## W₂VReS₈ (space group Imm2)
MACE-MPA-0 (machine-learned potential) results
remark: doubtful: it includes the strain energy of another functional's geometry
heat of formation: -0.72 eV per atom

## Ag₄Cu (space group Pmmm)
SevenNet-l3i5 (machine-learned potential) results
heat of formation: 0.05 eV per atom

## RuPt8 (space group I4/mmm)
r2SCAN+SOC results
remark: doubtful: it includes the strain energy of another functional's geometry
heat of formation: 0.02 eV per atom

## NaLiTe (space group P-62m)
SevenNet-0 (machine-learned potential) results
heat of formation: -0.99 eV per atom

## BaRu₂O₆ (space group Pbam)
HSE results
remark: doubtful: it includes the strain energy of another functional's geometry
heat of formation: -1.23 eV per atom

## Pt₄Ag (space group R-3m)
HSE results
remark: doubtful: it includes the strain energy of another functional's geometry
heat of formation: -0.02 eV per atom

## CdHg₃Zn₂S₆ (space group P3m1)
r2SCAN+rVV10 results
heat of formation: -0.58 eV per atom

## CaF2-type UN₂
r²SCAN results
heat of formation: -1.56 eV per atom

## In₂O₃ (space group C2/m)
r²SCAN results
heat of formation: -1.78 eV per atom
observed: In2O3 (cubic, Ia-3): formation enthalpy -925.79 kJ/mol (298.15 K)

## Fe₈Ni₂InGa₃ (space group Pm)
PET-OMat-S (machine-learned potential) results
heat of formation: -0.09 eV per atom

## LiScPdGe (space group F-43m)
DFT-LDA results
remark: doubtful: it includes the strain energy of another functional's geometry
heat of formation: -0.83 eV per atom

## Ta₅TiIn₂ (space group I4/mmm)
HSE results
heat of formation: 0.02 eV per atom

## In₃Se₄ (space group R-3m)
MACE-MPA-0 (machine-learned potential) results
remark: doubtful: it includes the strain energy of another functional's geometry
heat of formation: -0.49 eV per atom

## Ti₇Mn₂ (space group C2/m)
GGA-PBEsol results
heat of formation: -0.15 eV per atom

## Sc6Co3As2P (space group C2)
GGA-PBEsol results
heat of formation: -0.89 eV per atom

## LaY₅As₃P₃ (space group Cm)
WC results
remark: doubtful: it includes the strain energy of another functional's geometry
heat of formation: -1.64 eV per atom

## CoPtCu (space group P4mm)
r²SCAN results
heat of formation: -0.06 eV per atom

## Sn3Cu2Ag (space group R-3c)
r2SCAN-L results
remark: doubtful: it includes the strain energy of another functional's geometry
heat of formation: 0.08 eV per atom

## Ba₂Ca₂SbBiS (space group I4mm)
HSE results
heat of formation: -1.50 eV per atom

## Pd₅Sn₂ (space group Ibam)
r²SCAN results
heat of formation: -0.50 eV per atom

## AlIn3O6 (space group Cm)
PBEsol+D3 results
remark: doubtful: it includes the strain energy of another functional's geometry
heat of formation: -1.92 eV per atom

## CuAlTe₂ (space group Pm)
PET-MAD-S 1.6+D3(BJ) (machine-learned potential) results
heat of formation: -0.35 eV per atom

## La3Ag2Zn (space group P4/mmm)
PET-OMAD-S (machine-learned potential) results
remark: doubtful: it relaxed to a cell whose proportions differ from the given one's by over 8%
heat of formation: -0.35 eV per atom

## La₃PtTe₂ (space group I4/mmm)
r²SCAN results
heat of formation: -1.60 eV per atom